{"compound": "Mg3PdCu2", "space_group": "P4/mmm", "method": "r2SCAN meta-GGA", "unscreened Drude plasma energy [eV]": 7.78, "lowest principal unscreened plasma frequency [eV]": 7.27, "energy of the lowest plasmon mode [eV]": 8.55, "plasmonic quality factor −ε1/ε2 at 633 nm": 1.1, "solar absorptance of an opaque sample [%]": 18, "luminous transmittance of a 10 nm thick film [%]": 33}
{"compound": "La2Ir5Zn5", "space_group": "Pmmm", "method": "r2SCAN meta-GGA", "unscreened Drude plasma energy [eV]": 4.48, "lowest principal unscreened plasma frequency [eV]": 2.95, "energy of the lowest plasmon mode [eV]": 13.85, "plasmonic quality factor −ε1/ε2 at 633 nm": 0.44, "solar absorptance of an opaque sample [%]": 37, "luminous transmittance of a 10 nm thick film [%]": 28}
{"compound": "CaPdPt3B", "space_group": "P6/mmm", "method": "r2SCAN meta-GGA", "unscreened Drude plasma energy [eV]": 4.34, "plasmonic quality factor −ε1/ε2 at 633 nm": 0.25, "solar absorptance of an opaque sample [%]": 38, "luminous transmittance of a 10 nm thick film [%]": 26, "spectral width of the hyperbolic regime [eV]": 0.00, "mean imaginary dielectric constant ε₂ due to interband transitions at wavelengths of 800 to 2500 nm": 43}
{"compound": "CoAl6", "space_group": "Cmcm", "method": "r2SCAN meta-GGA", "unscreened Drude plasma energy [eV]": 4.82, "lowest principal unscreened plasma frequency [eV]": 4.55, "energy of the lowest plasmon mode [eV]": 17.37, "plasmonic quality factor −ε1/ε2 at 633 nm": 0.37, "solar absorptance of an opaque sample [%]": 30, "luminous transmittance of a 10 nm thick film [%]": 12}